With HISS, we obtain for oxygen interstitial close to the amorphous SiO<sub>2</sub>/amorphous InGaZnO<sub>4</sub> interface (1.7 Å into the amorphous InGaZnO4 from interface 2, bonded to 1 O at charge +2, bonded to 1 Ga + 1 In + 1 Zn at charge -2, Fermi level at the VBM of amorphous InGaZnO4, against O2 molecules) (remark: one site in one model; not converged with the cell's size; not checked against measurements) a defect formation energy E<sub>f</sub> for q = +2 of -1.29 eV, a defect formation energy E<sub>f</sub> for q = -1 of 4.24 eV and a defect formation energy E<sub>f</sub> for q = -2 of 6.17 eV.
With HISS, we obtain for an O vacancy near the interface of amorphous Al2O3 on amorphous In3GaZn2O8 (3.9 Å into the amorphous In3GaZn2O8 from interface 1, at a site bonded to 1 Ga + 2 In + 1 Zn, Fermi level at the VBM of amorphous In3GaZn2O8, against O2 molecules) (remark: one site in one model; a charge may be bound only by the small cell; not checked against measurements) a defect formation energy E<sub>f</sub> for q = +1 of 0.90 eV.
Calculations on SiF<sub>2</sub>N(CH<sub>3</sub>)<sub>2</sub> adsorbed on C54-TiSi<sub>2</sub>(111) with Si termination with RPBE//rev-vdW-DF2 (remark: the same calculation in rev-vdW-DF2 missed its lab check) yield an E<sub>f</sub> vs. CH<sub>4</sub>(g), NH<sub>3</sub>(g), SiH<sub>4</sub>(g), HF(g) and H<sub>2</sub>(g) of -0.62 eV.
Calculations on V_O near the interface of orthorhombic Hf<sub>0.5</sub>Zr<sub>0.5</sub>O<sub>2</sub> with its (100) face on amorphous SiO<sub>2</sub> (3.0 Å into the orthorhombic Hf0.5Zr0.5O2 from interface 1, at a site bonded to 2 Hf + 2 Zr, Fermi level at the VBM of orthorhombic Hf0.5Zr0.5O2, against O2 molecules) with DFT (r2SCAN) (remark: one site in one model; a nearby site is lower; a lower state of another sort isn't counted; not checked against measurements) yield a defect formation energy E<sub>f</sub> for q = +2 of -0.15 eV.
With r2SCAN+rVV10//rev-vdW-DF2, we obtain for SiCl<sub>3</sub> on the Sc/Si-terminated ScSi(010) surface (c < a < b setting) (remark: the same calculation in rev-vdW-DF2 missed its lab check; the program warned about an electronic state; some starts fell apart, so it may be short-lived) a formation energy (gas-phase references: HCl, SiH<sub>4</sub>, H<sub>2</sub>) of -4.73 eV.
With rev-vdW-DF2, we obtain for adsorbed CH<sub>2</sub>NH<sub>2</sub> on Si-terminated TaSi<sub>2</sub>(10-12) (remark: this method missed its lab check) a formation energy (gas-phase references: CH<sub>4</sub>, NH<sub>3</sub>, H<sub>2</sub>) of 0.06 eV.
Calculations on an interstitial N2 molecule in amorphous In-Ga-Zn oxide (In:Ga:Zn = 1:4:1) (at a site beside a void where it rests at charge 0 as an N2 molecule, with N bonded to no metal, and N bonded to no metal, Fermi level at the conduction band minimum, against N2 gas) with hybrid DFT (HSE06) (remark: a learned potential made the glass; not checked against measurements; without dispersion; one site in one model) yield an E^f (q = 0) of 1.93 eV.
With DFT (r2SCAN), we obtain for F on O's site in amorphous In-Ga-Zn oxide (In:Ga:Zn = 2:2:1) (at an O site originally bonded to In at 2.05 Å, In at 2.07 Å, In at 2.14 Å, Fermi level at the conduction band minimum, against ½F2 and ½O2) (remark: a learned potential made the glass; not checked against measurements; one site in one model) an E^f (q = +1) of -1.20 eV.
With hybrid DFT (HSE06), we obtain for O interstitial in amorphous In-Ga-Zn-O (In:Ga:Zn = 1:1:4) (at a site where it rests at charge 0 as a peroxide ion, with O bonded to Ga at 1.87 Å, Zn at 2.01 Å, and O bonded to In at 2.10 Å, Ga at 2.16 Å, Fermi level at the conduction band minimum, against ½O2) (remark: a learned potential made the glass; not checked against measurements, and a related check on crystals missed; one site in one model; includes a lasting rearrangement of the glass) an E^f (q = 0) of 1.27 eV and an E^f (q = -2) of -1.94 eV.
With optB88-vdW//rev-vdW-DF2, we obtain for CCF<sub>2</sub>_ads on iridium (111) (remark: the same calculation in rev-vdW-DF2 missed its lab check) a formation energy (gas-phase references: CH<sub>4</sub>, HF, H<sub>2</sub>) of 3.01 eV.
Calculations on CNCO_ads on ruthenium (10-15) with optB88-vdW//rev-vdW-DF2 (remark: the same calculation in rev-vdW-DF2 missed its lab check) yield a formation energy relative to CH<sub>4</sub>(g), NH<sub>3</sub>(g), H<sub>2</sub>O(g) and H<sub>2</sub>(g) of 2.95 eV.
Calculations on CCHC_ads on rhodium (111) with rev-vdW-DF2 (remark: this method missed its lab check) yield a formation energy (reference species: CH<sub>4</sub>(g), H<sub>2</sub>(g)) of 3.86 eV.
Calculations on Cl on O's site in amorphous In-Zn oxide (In:Zn = 2:1) (at an O site originally bonded to In at 2.10 Å, In at 2.18 Å, In at 2.26 Å, In at 2.26 Å, Fermi level at the conduction band minimum, against ½Cl2 and ½O2) with HSE06 (relaxed in HSE06) (remark: a learned potential made the glass; not checked against measurements; one site in one model) yield an E^f (q = +1) of 0.84 eV.
With optB88-vdW//rev-vdW-DF2, we obtain for SiH<sub>3</sub>SiH<sub>2</sub>_ads on nickel (111) (remark: the same calculation in rev-vdW-DF2 missed its lab check; some starts fell apart, so it may be short-lived) a formation energy (reference species: SiH<sub>4</sub>(g), H<sub>2</sub>(g)) of -1.67 eV.
Calculations on CH<sub>3</sub>C(CH)CH<sub>3</sub>/β-Mo<sub>2</sub>N(001) (mixed Mo/N termination) with optB88-vdW//rev-vdW-DF2 (remark: the same calculation in rev-vdW-DF2 missed its lab check; some starts fell apart, so it may be short-lived) yield a formation energy (reference species: CH<sub>4</sub>(g), H<sub>2</sub>(g)) of 2.32 eV.
With rev-vdW-DF2, we obtain for Ta(N(CH3)2)(NH) adsorbed on N-terminated ε-TaN(10-11) (remark: this method missed its lab check) a ΔE<sub>f</sub> [Ta(s), CH<sub>4</sub>(g), NH<sub>3</sub>(g), H<sub>2</sub>(g) reference] of -0.67 eV.
Calculations on interstitial O in a-InGaZnO<sub>4</sub> cooled at a rate of 270 K ps⁻¹ (at a site where it rests at charge 0 as a peroxide ion, with O bonded to Zn at 2.02 Å, Ga at 2.06 Å, and O bonded to Ga at 1.98 Å, Zn at 2.03 Å, Fermi level at the conduction band minimum, against ½O2) with hybrid DFT (HSE06) (remark: a learned potential made the glass; not checked against measurements, and a related check on crystals missed; one site in one model; includes a lasting rearrangement of the glass) yield an E^f (q = 0) of 0.54 eV and an E^f (q = -2) of -1.89 eV.
Calculations on oxygen interstitial defect in a-In-Ga-O, In/Ga = 1/1 (at a site where it rests at charge 0 as a peroxide ion, with O bonded to In at 2.19 Å, In at 2.24 Å, Ga at 2.33 Å, and O bonded to Ga at 1.87 Å, In at 2.36 Å, Fermi level at the conduction band minimum, against ½O2) with hybrid DFT (HSE06) (remark: a learned potential made the glass; not checked against measurements, and a related check on crystals missed; one site in one model) yield an E^f (q = 0) of 1.21 eV and an E^f (q = -2) of -0.40 eV.
Calculations on fluorine interstitial defect in a-In-Ga-O, In/Ga = 2/1 (at a site where it rests at charge -1 as a fluoride ion, with F bonded to In at 2.21 Å, In at 2.22 Å, In at 2.65 Å, Fermi level at the conduction band minimum, against ½F2) with HSE06 (relaxed in HSE06) (remark: a learned potential made the glass; not checked against measurements; one site in one model; includes a lasting rearrangement of the glass) yield an E^f (q = -1) of -3.17 eV.
Calculations on CHCHC adsorbed on the Si-terminated (112) surface of tetragonal WSi<sub>2</sub> with r2SCAN+rVV10//rev-vdW-DF2 (remark: the same calculation in rev-vdW-DF2 missed its lab check) yield a formation energy (reference species: CH<sub>4</sub>(g), H<sub>2</sub>(g)) of 3.47 eV.
With rev-vdW-DF2, we obtain for cyclo-CCCH<sub>2</sub>CHCHCHCHCH adsorbed on the Al/Ir-terminated IrAl(110) surface (remark: this method missed its lab check) a formation energy (reference species: CH<sub>4</sub>(g), H<sub>2</sub>(g)) of 8.20 eV.
With optB88-vdW//rev-vdW-DF2, we obtain for SiHCH<sub>3</sub>/RhSi(011) (MnP-type, Si-terminated, axes b < a < c) (remark: the same calculation in rev-vdW-DF2 missed its lab check) a formation energy (gas-phase references: CH<sub>4</sub>, SiH<sub>4</sub>, H<sub>2</sub>) of -0.76 eV.
With optB88-vdW//rev-vdW-DF2, we obtain for CH3C(CH)C(CH2)CH3 adsorbed on Ru/Si-terminated CsCl-type RuSi(110) (remark: the same calculation in rev-vdW-DF2 missed its lab check) a formation energy (reference species: CH<sub>4</sub>(g), H<sub>2</sub>(g)) of 4.96 eV.
With RPBE//rev-vdW-DF2, we obtain for BBr adsorbed on Mo(321) (remark: the same calculation in rev-vdW-DF2 missed its lab check; some starts fell apart, so it may be short-lived) a formation energy (gas-phase references: BH<sub>3</sub>, HBr, H<sub>2</sub>) of -2.26 eV.